DFT results

clean GaN(10-10), surface Ga atom (bonded to 3 N, and to Cl of the adsorbate; 0.1 Å below the adsorbate-free surface's top heavy atom; Ga-N 1.88 to 1.97 Å, Ga-adsorbate Cl 2.52 Å) beside intact adsorbed Si2Cl6, areal coverage of 1.01 per square nanometer | r2SCAN ΔSCF on r2SCAN+rVV10 geometries (remark: its lab check passed, but had no case like this; partly dissociated, with a bond stretched by over 18%; its calibration, in a metal, may not carry over; at best metastable, as a reacted form is lower) | BE(Ga 2p3/2) relative to E_vac of the surface prior to adsorption (single-line experimental calibration): 1122.98 eV